{"compound": "gaseous B(OMe)2", "system": "name: dimethoxoboron", "method": "G0W0@ωB97X-D3(BJ)//ωB97X-D3(BJ)", "remark": "not checked against measurements", "binding energy of the occupied level numbered 1 from the HOMO, degenerate sets counted once [eV]": 8.1, "binding energy of the occupied level numbered 2 from the HOMO, degenerate sets counted once [eV]": 11.1, "binding energy of the occupied level numbered 3 from the HOMO, degenerate sets counted once [eV]": 12.5, "binding energy of the occupied level numbered 4 from the HOMO, degenerate sets counted once [eV]": 12.7, "binding energy of the occupied level numbered 5 from the HOMO, degenerate sets counted once [eV]": 12.7, "binding energy of the occupied level numbered 6 from the HOMO, degenerate sets counted once [eV]": 13.2}
{"compound": "gaseous ZnCl(Me-amd)", "system": "name: chloro(N,N'-dimethylacetamidinato)zinc", "method": "G0W0@ωB97X-D3(BJ)//ωB97X-D3(BJ)", "binding energy of the occupied level numbered 1 from the HOMO, degenerate sets counted once [eV]": 8.3}
{"compound": "gaseous Si(OMe)4", "system": "name: tetramethoxysilane", "method": "G0W0@ωB97X-D3(BJ)//ωB97X-D3(BJ)", "binding energy of the occupied level numbered 1 from the HOMO, degenerate sets counted once [eV]": 10.9, "binding energy of the occupied level numbered 2 from the HOMO, degenerate sets counted once [eV]": 11.1, "binding energy of the occupied level numbered 3 from the HOMO, degenerate sets counted once [eV]": 11.5, "binding energy of the occupied level numbered 4 from the HOMO, degenerate sets counted once [eV]": 11.8, "binding energy of the occupied level numbered 5 from the HOMO, degenerate sets counted once [eV]": 12.3, "binding energy of the occupied level numbered 6 from the HOMO, degenerate sets counted once [eV]": 12.4}
{"compound": "gaseous Fe(CO)2(NO)2", "system": "name: dicarbonyldinitrosyliron", "method": "G0W0@ωB97X-D3(BJ)//ωB97X-D3(BJ)", "remark": "not checked against measurements; spin-contaminated", "binding energy of the occupied level numbered 1 from the HOMO, degenerate sets counted once [eV]": 8.2, "binding energy of the occupied level numbered 2 from the HOMO, degenerate sets counted once [eV]": 8.6, "binding energy of the occupied level numbered 3 from the HOMO, degenerate sets counted once [eV]": 8.7, "binding energy of the occupied level numbered 4 from the HOMO, degenerate sets counted once [eV]": 8.9, "binding energy of the occupied level numbered 5 from the HOMO, degenerate sets counted once [eV]": 9.3, "binding energy of the occupied level numbered 6 from the HOMO, degenerate sets counted once [eV]": 9.3}
{"compound": "gaseous GeF3(OH)", "system": "name: trifluoro(hydroxy)germane", "method": "G0W0@ωB97X-D3(BJ)//ωB97X-D3(BJ)", "binding energy of the occupied level numbered 1 from the HOMO, degenerate sets counted once [eV]": 13.9, "binding energy of the occupied level numbered 2 from the HOMO, degenerate sets counted once [eV]": 14.7, "binding energy of the occupied level numbered 3 from the HOMO, degenerate sets counted once [eV]": 15.8, "binding energy of the occupied level numbered 4 from the HOMO, degenerate sets counted once [eV]": 16.3, "binding energy of the occupied level numbered 5 from the HOMO, degenerate sets counted once [eV]": 16.6, "binding energy of the occupied level numbered 6 from the HOMO, degenerate sets counted once [eV]": 17.8}
{"compound": "gaseous AlCl3(AsH3)", "system": "name: (arsine)trichloroaluminium", "method": "G0W0@ωB97X-D3(BJ)//ωB97X-D3(BJ)", "binding energy of the occupied level numbered 1 from the HOMO, degenerate sets counted once [eV]": 11.2}
{"compound": "gaseous Fe(CO)4(NCMe)", "system": "name: (acetonitrile)tetracarbonyliron", "method": "G0W0@ωB97X-D3(BJ)//ωB97X-D3(BJ)", "remark": "not checked against measurements", "binding energy of the occupied level numbered 1 from the HOMO, degenerate sets counted once [eV]": 7.2, "binding energy of the occupied level numbered 2 from the HOMO, degenerate sets counted once [eV]": 8.4, "binding energy of the occupied level numbered 3 from the HOMO, degenerate sets counted once [eV]": 13.4, "binding energy of the occupied level numbered 4 from the HOMO, degenerate sets counted once [eV]": 14.1, "binding energy of the occupied level numbered 5 from the HOMO, degenerate sets counted once [eV]": 14.5, "binding energy of the occupied level numbered 6 from the HOMO, degenerate sets counted once [eV]": 15.0}
{"compound": "gaseous SbO(OH)2", "system": "name: dihydroxooxoantimony", "method": "G0W0@ωB97X-D3(BJ)//ωB97X-D3(BJ)", "remark": "not checked against measurements", "binding energy of the occupied level numbered 1 from the HOMO, degenerate sets counted once [eV]": 10.9, "binding energy of the occupied level numbered 2 from the HOMO, degenerate sets counted once [eV]": 11.6, "binding energy of the occupied level numbered 3 from the HOMO, degenerate sets counted once [eV]": 12.2, "binding energy of the occupied level numbered 4 from the HOMO, degenerate sets counted once [eV]": 12.6, "binding energy of the occupied level numbered 5 from the HOMO, degenerate sets counted once [eV]": 13.2, "binding energy of the occupied level numbered 6 from the HOMO, degenerate sets counted once [eV]": 13.6}
{"compound": "gaseous Cr(C2H4)(CO)4", "system": "name: tetracarbonyl(ethylene)chromium", "method": "G0W0@ωB97X-D3(BJ)//ωB97X-D3(BJ)", "remark": "not checked against measurements", "binding energy of the occupied level numbered 1 from the HOMO, degenerate sets counted once [eV]": 7.7, "binding energy of the occupied level numbered 2 from the HOMO, degenerate sets counted once [eV]": 7.8, "binding energy of the occupied level numbered 3 from the HOMO, degenerate sets counted once [eV]": 8.3, "binding energy of the occupied level numbered 4 from the HOMO, degenerate sets counted once [eV]": 11.1, "binding energy of the occupied level numbered 5 from the HOMO, degenerate sets counted once [eV]": 13.6, "binding energy of the occupied level numbered 6 from the HOMO, degenerate sets counted once [eV]": 13.9}
{"compound": "gaseous Y(NMe2)3", "system": "name: tris(dimethylamido)yttrium", "method": "G0W0@ωB97X-D3(BJ)//ωB97X-D3(BJ)", "remark": "not checked against measurements", "binding energy of the occupied level numbered 1 from the HOMO, degenerate sets counted once [eV]": 7.5, "binding energy of the occupied level numbered 2 from the HOMO, degenerate sets counted once [eV]": 7.9, "binding energy of the occupied level numbered 3 from the HOMO, degenerate sets counted once [eV]": 10.2, "binding energy of the occupied level numbered 4 from the HOMO, degenerate sets counted once [eV]": 10.5, "binding energy of the occupied level numbered 5 from the HOMO, degenerate sets counted once [eV]": 12.4, "binding energy of the occupied level numbered 6 from the HOMO, degenerate sets counted once [eV]": 12.7}
{"compound": "gaseous IrCl3Br", "system": "name: bromotrichloroiridium", "method": "G0W0@ωB97X-D3(BJ)//ωB97X-D3(BJ)", "remark": "not checked against measurements; a ground state's spin is unsure", "binding energy of the occupied level numbered 1 from the HOMO, degenerate sets counted once [eV]": 10.4, "binding energy of the occupied level numbered 2 from the HOMO, degenerate sets counted once [eV]": 10.5, "binding energy of the occupied level numbered 3 from the HOMO, degenerate sets counted once [eV]": 10.5, "binding energy of the occupied level numbered 4 from the HOMO, degenerate sets counted once [eV]": 10.7, "binding energy of the occupied level numbered 5 from the HOMO, degenerate sets counted once [eV]": 10.9, "binding energy of the occupied level numbered 6 from the HOMO, degenerate sets counted once [eV]": 11.2}
{"compound": "gaseous H3PO4", "system": "name: phosphoric acid", "method": "G0W0@ωB97X-D3(BJ)//ωB97X-D3(BJ)", "binding energy of the occupied level numbered 1 from the HOMO, degenerate sets counted once [eV]": 11.7, "binding energy of the occupied level numbered 2 from the HOMO, degenerate sets counted once [eV]": 13.2, "binding energy of the occupied level numbered 3 from the HOMO, degenerate sets counted once [eV]": 13.8, "binding energy of the occupied level numbered 4 from the HOMO, degenerate sets counted once [eV]": 14.3, "binding energy of the occupied level numbered 5 from the HOMO, degenerate sets counted once [eV]": 15.8, "binding energy of the occupied level numbered 6 from the HOMO, degenerate sets counted once [eV]": 16.9}